First-principles data

Compound & System & Theory & Remark & Quadrupole coupling C_Q of ¹⁷O [MHz] & Field-gradient asymmetry η \\
\hline
amorphous InGaZnO4 of low density (4.75 g/cm³) & O atom (neighbours Ga at 1.83 Å (which has 4 O), Zn at 2.03 Å (4 O), In at 2.08 Å (4 O); 2.61 Å from the defect) at interstitial H (charge -1; as H on metal; nearest metals Zn at 1.7 Å, In at 2.1 Å, Zn at 2.9 Å, In at 2.9 Å and Ga at 3.3 Å) & LAK on r2SCAN geometries & such values missed their lab check; a learned potential made the glass; usually not the lowest form at this charge & 4.97 & 0.39 \\